{"compound": "ZrTiSi2O8", "space_group": "P3", "method": "HSE06 hybrid DFT", "remark": "doubtful: it includes the strain energy of another functional's geometry", "ΔH_mix relative to ZrSiO₄ (P321) and TiSiO₄ (P321) [meV/atom]": -5.225}